Task: estimate the DFT (LDA) result for the BaScAuSe3 (010) surface (P2_1/m) (10.2 Å thick film) (remark: doubtful: it includes the strain energy of another functional's geometry).
Answer: surface energy 0.67 J/m2

Q: What does HISS give for the Mn3Rh (111) surface (Pm-3m) (8.2 Å thick film)?
A: The density of states within about 0.2 eV of the Fermi level is 0.694 states/eV per atom.

Task: estimate the DFT-PBEsol result for the Cu2AsSe2S (010) surface (Cmc2_1) (7.3 Å thick film).
Answer: density of states within about 0.2 eV of the Fermi level 0.567 states/eV per atom

Task: estimate the r2SCAN+D3(BJ)-ATM result for the InAlO3 (11-20) surface (R3c) (10.3 Å thick film).
Answer: ionization energy 6.85 eV

Q: What does DFT-PBEsol give for a selenium dopant on a sulfur site (next to 1 Mg and 3 Ti) in Mg2ScTi3S8 (R-3m) (1 out of 16)?
A: The substitution energy is 0.48 eV.

Q: What does hybrid DFT (HSE06) give for a niobium dopant on a vanadium site in RbVN2 (Fd-3m) (12.5% Nb doping)?
A: The calculated widest gap near the Fermi level is 1.418 eV and the calculated gap between filled and empty levels is 1.418 eV.

Task: estimate the hybrid DFT (HSE06) result for a calcium dopant on a palladium site in TaPd (P4/nmm) (1 out of 16).
Answer: substitution energy 3.81 eV

Task: estimate the hybrid DFT (HSE06) result for the TaCo (10-10) surface (P6_3/mmc) (4.3 Å thick film).
Answer: work function 4.34 eV

Q: What does PET-OMat-S (machine-learned potential) give for a neutral vacancy on the manganese sublattice in CeMnSi (P4/nmm) (24-atom host supercell, chemical potentials taken from the elemental phases)?
A: The defect formation energy is 1.28 eV.

Task: estimate the hybrid DFT (HSE06) result for a phosphorus dopant on a nitrogen site in La2PtN2 (I4/mmm) (1 out of 10).
Answer: substitution energy 0.78 eV

Task: estimate the TM result for the Au3Ag2In (001) surface (P2/m) (6.4 Å thick film) (remark: doubtful: the k-mesh, or the interpolation on it, may be too coarse).
Answer: work function 4.49 eV

Q: What does DFT-PBEsol give for the Rh2ZnGe (110) surface (P4/mmm) (6.4 Å thick film)?
A: The work function is 4.76 eV.